First-principles data

Task: estimate the rev-vdW-DF2 result for H2O on N/Ti-terminated TiN(100).
Answer: d_min(O–Ti), adsorbate O to surface Ti 2.31 Å and r(O–H) within the adsorbate 0.98 Å

Q: What does r2SCAN+rVV10 give for BuPO3H2 adsorbed on hydroxylated anatase TiO2(001), with 4.7 terminal OH per nm² (molecularly adsorbed at 0.78 per nm²) (remark: the real surface's reconstruction is left out)?
A: The d_min(O_ads-Ti_surf) is 1.93 Å, the minimum H···O distance of the O–H···O hydrogen bonds donated by the adsorbate is 1.39 Å, the largest adsorption-induced change in O-H bond length is 0.107 Å, the largest adsorption-induced change in P-O bond length is -0.066 Å and the largest change in carbon-carbon bond length on adsorption is 0.011 Å.

Q: What does r2SCAN+rVV10 give for adsorbed HCOOH on the clean (001) surface of C54-TiSi2 (molecularly adsorbed at 0.64 per nm²) (remark: the thin slab distorts; the surface is metastable, as it has a lower form)?
A: The d_min(O_ads-Ti_surf) is 2.17 Å, the d_min(C_ads-Si_surf) is 1.96 Å, the d_min(O_ads-Si_surf) is 1.84 Å, the largest adsorption-induced change in C-O bond length is 0.216 Å, the largest adsorption-induced change in C-H bond length is -0.003 Å and the largest adsorption-induced change in O-H bond length is -0.002 Å.